First-principles data

We ran r²SCAN+rVV10 on magnesium and germanium co-doped AlN, rocksalt phase, at 16.7% and 16.7% of the cation sites, respectively (fully relaxed Al$_{32}$Mg$_8$Ge$_8$N$_{48}$ supercell, one special quasi-random structure) and found that its volume per cation is 17.18 Å^3.

We ran r²SCAN+rVV10 on wurtzite GaN alloyed with Mg and Ti at 8.33% and 8.33% of the cation sites, respectively (uniform switching path through layered-hexagonal, (0001) film, ε$_{biax}$ = -2%, one quasirandom Ga$_{40}$Mg$_4$Ti$_4$N$_{48}$ cell) and found that its transition-state cell volume normalized per cation site is 21.94 Å^3, its axial ratio c/a of the saddle-point configuration is 1.637 and its calculated E$_g$ (at the transition state) is 2.27 eV.

When the polar o-phase of ZrO$_2$ (Pca2₁) ((011) orientation, -1% biaxial strain, uniform P reversal, SA pathway (O across the cation planes) via Pbcm) is calculated with r²SCAN+rVV10, the transition-state cell volume normalized per cation site is 32.81 Å^3 and the calculated E$_g$ (at the transition state) is 4.55 eV.

We ran r²SCAN+rVV10 on polar orthorhombic (Pca21) HfO$_2$ with Si on 6.25% of the cation sites and Sn on 6.25% of the cation sites (fully relaxed Hf$_{28}$Si$_2$Sn$_2$O$_{64}$ supercell, one special quasi-random structure) (remark: the polar phase is strongly distorted) and found that its volume per cation is 33.35 Å^3 and its mean polar displacement of the anions from their fluorite sites is 0.156 Å.

When Ti-substituted Pca2₁ Hf$_{0.5}$Zr$_{0.5}$O$_2$, 12.5% of cation sites ((111) film, biaxial strain ε = -2%, one Hf$_{14}$Zr$_{14}$Ti$_4$O$_{64}$ quasirandom cell, lowest-lying unconstrained +P to −P path found, 32 f.u.) is calculated with r²SCAN+rVV10, the transition-state cell volume normalized per cation site is 32.18 Å^3 and the calculated E$_g$ (at the transition state) is 3.44 eV.

We ran r²SCAN+rVV10 on antipolar o-Hf$_{0.25}$Zr$_{0.75}$O$_2$ (Pbca) with 3.12% Mg cation substitution compensated by 1.56% vacancies on the O sublattice (fully relaxed Zr$_{24}$Hf$_7$MgO$_{63}$ supercell, one special quasi-random structure) and found that its volume per cation is 33.47 Å^3.

When wurtzite Al$_{0.75}$Sc$_{0.25}$N alloyed with Mg and Si at 4.17% and 4.17% of the cation sites, respectively (unstressed, one Al$_{32}$Sc$_{12}$Si$_2$Mg$_2$N$_{48}$ SQS, uniform polarity inversion across the flat-layer hexagonal state) is calculated with r²SCAN+rVV10, the transition-state cell volume normalized per cation site is 21.42 Å^3, the axial ratio c/a of the saddle-point configuration is 1.290 and the calculated E$_g$ (at the transition state) is 2.35 eV.

We ran r²SCAN+rVV10 on polar orthorhombic (Pca21) Hf0.5Zr0.5O2 with Sr on 6.25% of the cation sites and compensating vacancies on 3.12% of the O sites ((001) film at -2% biaxial strain, one quasi-random Hf15Zr15Sr2O62 cell, uniform polarization reversal with oxygen crossing the cation planes, through Pbcm) and found that its transition-state cell volume normalized per cation site is 32.98 Å^3 and its calculated E$_g$ (at the transition state) is 3.78 eV.

We ran r²SCAN+rVV10 on Pca2₁ Hf$_{0.5}$Zr$_{0.5}$O$_2$ with 12.5% Ga on cation sites, compensated by vacancies on 3.12% of O sites (Hf$_{14}$Zr$_{14}$Ga$_4$O$_{62}$ SQS supercell, one configuration, matched to the polar phase's (111) plane at -2% biaxial strain, own lowest-energy orientation) (remark: the best-oriented polar phase is strongly distorted) and found that its volume per cation is 32.80 Å^3 and its mean in-plane stress (tensile positive) is -5.5 GPa.

We ran r²SCAN+rVV10 on wurtzite AlN alloyed with B and Y at 4.17% and 4.17% of the cation sites, respectively (unstressed, one Al$_{44}$B$_2$Y$_2$N$_{48}$ SQS, uniform polarity inversion across the flat-layer hexagonal state) and found that its transition-state cell volume normalized per cation site is 19.80 Å^3, its axial ratio c/a of the saddle-point configuration is 1.295 and its calculated E$_g$ (at the transition state) is 3.32 eV.

When t-Hf$_{0.25}$Zr$_{0.75}$O$_2$:Ba (P42/nmc) with 3.12% Ba on the cation sublattice and 1.56% charge-compensating V_O on the O sublattice (fully relaxed Zr$_{24}$Hf$_7$BaO$_{63}$ supercell, one special quasi-random structure) is calculated with r²SCAN+rVV10, the volume per cation is 33.86 Å^3.

We ran r²SCAN+rVV10 on Pca2₁ Hf$_{0.75}$Zr$_{0.25}$O$_2$ with 6.25% Gd on cation sites, compensated by vacancies on 1.56% of O sites (0 GPa, one Hf$_{23}$Zr$_7$Gd$_2$O$_{63}$ quasirandom supercell, spatially uniform +P to −P switching, tetragonal pathway) (remark: the tetragonal structure is distorted; 4f levels left out) and found that its transition-state cell volume normalized per cation site is 33.75 Å^3 and its calculated E$_g$ (at the transition state) is 4.36 eV.

We ran r²SCAN+rVV10 on antipolar o-ZrO$_2$ (Pbca) with 6.25% Lu cation substitution compensated by 1.56% vacancies on the O sublattice (Zr$_{30}$Lu$_2$O$_{63}$ SQS supercell, one configuration, matched to the polar phase's (001) plane at 0% biaxial strain, own lowest-energy orientation) and found that its volume per cation is 33.78 Å^3 and its mean in-plane stress (tensile positive) is -1.0 GPa.

We ran r²SCAN+rVV10 on tetragonal (P42/nmc) HfO2 with Y on 6.25% of the cation sites and W on 3.12% of the cation sites (stress-free, one quasi-random Hf29Y2WO64 cell) and found that its volume per cation is 33.39 Å^3.

When polar orthorhombic (Pca21) ZrO$_2$ with Mg on 6.25% of the cation sites and Nb on 12.5% of the cation sites (0 GPa, one Zr$_{26}$Nb$_4$Mg$_2$O$_{64}$ quasirandom supercell, lowest of the unconstrained ferroelectric switching paths found, 32 formula units) is calculated with r²SCAN+rVV10, the transition-state cell volume normalized per cation site is 33.43 Å^3 and the calculated E$_g$ (at the transition state) is 3.53 eV.

We ran r²SCAN+rVV10 on antipolar orthorhombic (Pbca) Hf0.5Zr0.5O2 with Sn on 6.25% of the cation sites (clamped to the polar phase's (001) plane at -2% biaxial strain, in its own lowest orientation, one quasi-random Hf15Zr15Sn2O64 cell) and found that its volume per cation is 33.30 Å^3 and its mean in-plane stress (tensile positive) is 0.7 GPa.